{"formula": "BCl3 + CH3SH → BCl2SCH3 + HCl (gas-phase protonolysis)", "xc": "transition-state theory with Eckart tunneling on PBE0-D3(BJ)//ωB97X-D3(BJ)", "remark": "the same calculation in ωB97M-V missed its lab check on rates", "log10 of the rate constant in cm³ molecule⁻¹ s⁻¹ (100 °C, high-pressure limit)": -20.6, "log10 of the rate constant in cm³ molecule⁻¹ s⁻¹ (200 °C, high-pressure limit)": -19.2, "log10 of the rate constant in cm³ molecule⁻¹ s⁻¹ (300 °C, high-pressure limit)": -18.2, "log10 of the rate constant in cm³ molecule⁻¹ s⁻¹ (400 °C, high-pressure limit)": -17.5}
{"formula": "gas-phase insertion MoCp2Cl2 + SiH2 → Mo(SiH2Cl)Cp2Cl", "xc": "transition-state theory with Eckart tunneling on r2SCAN-D4//ωB97X-D3(BJ)", "remark": "the same calculation in ωB97M-V missed its lab check on rates; spin-contaminated; overstated, as the saddle lies below the reactants; may be far slower at low pressure", "log10 of the rate constant in cm³ molecule⁻¹ s⁻¹ (100 °C, high-pressure limit)": -9.4, "log10 of the rate constant in cm³ molecule⁻¹ s⁻¹ (200 °C, high-pressure limit)": -9.4, "log10 of the rate constant in cm³ molecule⁻¹ s⁻¹ (300 °C, high-pressure limit)": -9.7, "log10 of the rate constant in cm³ molecule⁻¹ s⁻¹ (400 °C, high-pressure limit)": -10.2}
{"formula": "the gas-phase ligand exchange WO(CH3)3F + Al(CH3)3 → WO(CH3)4 + Al(CH3)2F", "xc": "transition-state theory with Eckart tunneling on ωB97M-V//ωB97X-D3(BJ)", "remark": "not checked against measurements; a lower saddle may exist; overstated, as the saddle lies below the reactants", "log10 of the rate constant in cm³ molecule⁻¹ s⁻¹ (100 °C, high-pressure limit)": -12.1, "log10 of the rate constant in cm³ molecule⁻¹ s⁻¹ (200 °C, high-pressure limit)": -12.8, "log10 of the rate constant in cm³ molecule⁻¹ s⁻¹ (300 °C, high-pressure limit)": -13.2, "log10 of the rate constant in cm³ molecule⁻¹ s⁻¹ (400 °C, high-pressure limit)": -13.5}
{"formula": "the gas-phase ligand exchange PtH(CH3)(cod) + SiH4 → PtH2(cod) + SiH3CH3", "case": "cod: 1,5-cyclooctadiene", "xc": "transition-state theory with Eckart tunneling on ωB97M-V//ωB97X-D3(BJ)", "remark": "not checked against measurements", "log10 of the rate constant in cm³ molecule⁻¹ s⁻¹ (100 °C, high-pressure limit)": -26.0, "log10 of the rate constant in cm³ molecule⁻¹ s⁻¹ (200 °C, high-pressure limit)": -23.6, "log10 of the rate constant in cm³ molecule⁻¹ s⁻¹ (300 °C, high-pressure limit)": -22.0, "log10 of the rate constant in cm³ molecule⁻¹ s⁻¹ (400 °C, high-pressure limit)": -20.8}
{"formula": "HfI3 + GeH3I abstraction channel of the gas-phase HfI4 + GeH3 reaction", "xc": "transition-state theory with Eckart tunneling on ωB97M-V//ωB97X-D3(BJ)", "remark": "not checked against measurements; part of the path wasn't followed, so the barrier may be higher; strong spin-orbit coupling is left out", "log10 of the rate constant in cm³ molecule⁻¹ s⁻¹ (100 °C, high-pressure limit)": -19.3, "log10 of the rate constant in cm³ molecule⁻¹ s⁻¹ (200 °C, high-pressure limit)": -18.1, "log10 of the rate constant in cm³ molecule⁻¹ s⁻¹ (300 °C, high-pressure limit)": -17.3, "log10 of the rate constant in cm³ molecule⁻¹ s⁻¹ (400 °C, high-pressure limit)": -16.7}
{"formula": "gas-phase protolysis Ti(N(CH3)2)3Cp + N2H4 → Ti(N(CH3)2)2(NH2NH)Cp + HN(CH3)2", "xc": "transition-state theory with Eckart tunneling on PW6B95-D3(BJ)//ωB97X-D3(BJ)", "remark": "the same calculation in ωB97M-V missed its lab check on rates", "log10 of the rate constant in cm³ molecule⁻¹ s⁻¹ (100 °C, high-pressure limit)": -26.1, "log10 of the rate constant in cm³ molecule⁻¹ s⁻¹ (200 °C, high-pressure limit)": -24.1, "log10 of the rate constant in cm³ molecule⁻¹ s⁻¹ (300 °C, high-pressure limit)": -22.7, "log10 of the rate constant in cm³ molecule⁻¹ s⁻¹ (400 °C, high-pressure limit)": -21.7}
{"formula": "vapor-phase conversion of RhH(CO)3 into RhH(SiH3)2(CO)3 via Si2H6 oxidative addition", "xc": "transition-state theory with Eckart tunneling on ωB97M-V//ωB97X-D3(BJ)", "remark": "this method missed its lab check on rates; may be far slower at low pressure", "log10 of the rate constant in cm³ molecule⁻¹ s⁻¹ (100 °C, high-pressure limit)": -17.1, "log10 of the rate constant in cm³ molecule⁻¹ s⁻¹ (200 °C, high-pressure limit)": -16.6, "log10 of the rate constant in cm³ molecule⁻¹ s⁻¹ (300 °C, high-pressure limit)": -16.2, "log10 of the rate constant in cm³ molecule⁻¹ s⁻¹ (400 °C, high-pressure limit)": -15.9}
{"formula": "protolytic cleavage of a ligand from Al(CH3)2Cl by CH3C(O)OH yielding Al(CH3C(O)O)(CH3)2 and HCl in the gas phase", "xc": "transition-state theory with Eckart tunneling on PW6B95-D3(BJ)//ωB97X-D3(BJ)", "remark": "the same calculation in ωB97M-V missed its lab check on rates; overstated, as the saddle lies below the reactants", "log10 of the rate constant in cm³ molecule⁻¹ s⁻¹ (100 °C, high-pressure limit)": -12.3, "log10 of the rate constant in cm³ molecule⁻¹ s⁻¹ (200 °C, high-pressure limit)": -12.8, "log10 of the rate constant in cm³ molecule⁻¹ s⁻¹ (300 °C, high-pressure limit)": -13.0, "log10 of the rate constant in cm³ molecule⁻¹ s⁻¹ (400 °C, high-pressure limit)": -13.2}
{"formula": "the gas-phase abstraction Si(CH3)4 + NH2 → Si(CH2)(CH3)3 + NH3", "xc": "transition-state theory with Eckart tunneling on CCSD(T)//ωB97X-D3(BJ)", "remark": "this method's rates of abstraction were about tenfold off measurements", "log10 of the rate constant in cm³ molecule⁻¹ s⁻¹ (100 °C, high-pressure limit)": -16.5, "log10 of the rate constant in cm³ molecule⁻¹ s⁻¹ (200 °C, high-pressure limit)": -15.8, "log10 of the rate constant in cm³ molecule⁻¹ s⁻¹ (300 °C, high-pressure limit)": -15.2, "log10 of the rate constant in cm³ molecule⁻¹ s⁻¹ (400 °C, high-pressure limit)": -14.8}
{"formula": "gas-phase formation of SiH4 and BH2OCH3 from SiH3OCH3 and BH3 via ligand exchange", "xc": "transition-state theory with Eckart tunneling on PW6B95-D3(BJ)//ωB97X-D3(BJ)", "remark": "not checked against measurements; overstated, as the saddle lies below the reactants", "log10 of the rate constant in cm³ molecule⁻¹ s⁻¹ (100 °C, high-pressure limit)": -11.9, "log10 of the rate constant in cm³ molecule⁻¹ s⁻¹ (200 °C, high-pressure limit)": -12.3, "log10 of the rate constant in cm³ molecule⁻¹ s⁻¹ (300 °C, high-pressure limit)": -12.5, "log10 of the rate constant in cm³ molecule⁻¹ s⁻¹ (400 °C, high-pressure limit)": -12.7}
{"formula": "vapor-phase protolysis WOF4 + (CH3)3CNH2 -> WO((CH3)3CNH)F3 + HF", "xc": "transition-state theory with Eckart tunneling on PBE0-D3(BJ)//ωB97X-D3(BJ)", "remark": "the same calculation in ωB97M-V missed its lab check on rates", "log10 of the rate constant in cm³ molecule⁻¹ s⁻¹ (100 °C, high-pressure limit)": -17.7, "log10 of the rate constant in cm³ molecule⁻¹ s⁻¹ (200 °C, high-pressure limit)": -17.0, "log10 of the rate constant in cm³ molecule⁻¹ s⁻¹ (300 °C, high-pressure limit)": -16.5, "log10 of the rate constant in cm³ molecule⁻¹ s⁻¹ (400 °C, high-pressure limit)": -16.1}
{"formula": "the gas-phase protolysis BBr(OCH3)2 + CH3OH → B(OCH3)3 + HBr", "xc": "transition-state theory with Eckart tunneling on PBE0-D3(BJ)//ωB97X-D3(BJ)", "remark": "the same calculation in ωB97M-V missed its lab check on rates; overstated, as the saddle lies below the reactants", "log10 of the rate constant in cm³ molecule⁻¹ s⁻¹ (100 °C, high-pressure limit)": -15.8, "log10 of the rate constant in cm³ molecule⁻¹ s⁻¹ (200 °C, high-pressure limit)": -15.7, "log10 of the rate constant in cm³ molecule⁻¹ s⁻¹ (300 °C, high-pressure limit)": -15.5, "log10 of the rate constant in cm³ molecule⁻¹ s⁻¹ (400 °C, high-pressure limit)": -15.4}
{"formula": "gas-phase ligand exchange MoCp(CO)2(NO) + Al(CH3)3 → Mo(CH3)(CO)2(NO) + Al(CH3)2Cp", "xc": "transition-state theory with Eckart tunneling on r2SCAN-D4//ωB97X-D3(BJ) (ωB97X-V for some structures)", "remark": "not checked against measurements", "log10 of the rate constant in cm³ molecule⁻¹ s⁻¹ (100 °C, high-pressure limit)": -41.0, "log10 of the rate constant in cm³ molecule⁻¹ s⁻¹ (200 °C, high-pressure limit)": -35.6, "log10 of the rate constant in cm³ molecule⁻¹ s⁻¹ (300 °C, high-pressure limit)": -32.0, "log10 of the rate constant in cm³ molecule⁻¹ s⁻¹ (400 °C, high-pressure limit)": -29.5}
{"formula": "the gas-phase protolysis In(CH3)3 + PH3 → In(CH3)2(PH2) + CH4", "xc": "transition-state theory with Eckart tunneling on PW6B95-D3(BJ)//ωB97X-D3(BJ)", "remark": "the same calculation in ωB97M-V missed its lab check on rates", "log10 of the rate constant in cm³ molecule⁻¹ s⁻¹ (100 °C, high-pressure limit)": -28.6, "log10 of the rate constant in cm³ molecule⁻¹ s⁻¹ (200 °C, high-pressure limit)": -25.6, "log10 of the rate constant in cm³ molecule⁻¹ s⁻¹ (300 °C, high-pressure limit)": -23.5, "log10 of the rate constant in cm³ molecule⁻¹ s⁻¹ (400 °C, high-pressure limit)": -22.0}
{"formula": "Pt(NH2)3F3 + NH3 → Pt(NH2)4F2 + HF (gas-phase protonolysis)", "xc": "transition-state theory with Eckart tunneling on ωB97M-V//ωB97X-D3(BJ)", "remark": "this method missed its lab check on rates; spin-contaminated; part of the path wasn't followed, so the barrier may be higher", "log10 of the rate constant in cm³ molecule⁻¹ s⁻¹ (100 °C, high-pressure limit)": -23.5, "log10 of the rate constant in cm³ molecule⁻¹ s⁻¹ (200 °C, high-pressure limit)": -21.7, "log10 of the rate constant in cm³ molecule⁻¹ s⁻¹ (300 °C, high-pressure limit)": -20.5, "log10 of the rate constant in cm³ molecule⁻¹ s⁻¹ (400 °C, high-pressure limit)": -19.6}
{"formula": "the gas-phase reaction Mo(cyclo[CH2CHCHCHCHCHCH])(CO)2 + Si(OH)(OSiH3)3 → MoH(OSi(OSiH3)3)(cyclo[CH2CHCHCHCHCHCH])(CO)2", "case": "second reactant: a molecular model of a lone silanol; surface modeled: silica", "xc": "transition-state theory with Eckart tunneling on PBE0-D3(BJ)//ωB97X-D3(BJ)", "remark": "not checked against measurements; overstated, as the saddle lies below the reactants", "log10 of the rate constant in cm³ molecule⁻¹ s⁻¹ (100 °C, high-pressure limit)": -15.2, "log10 of the rate constant in cm³ molecule⁻¹ s⁻¹ (200 °C, high-pressure limit)": -15.6, "log10 of the rate constant in cm³ molecule⁻¹ s⁻¹ (300 °C, high-pressure limit)": -15.8, "log10 of the rate constant in cm³ molecule⁻¹ s⁻¹ (400 °C, high-pressure limit)": -16.0}